compound; space group; theory; result
Cu3BrI2; Cc; DFT-PBE; effective mass of electrons 0.15 m_0
BaAgCrF6; P-31c, trigonal; DFT (r2SCAN); magnetic moment per atom 0.3 Bohr magnetons per atom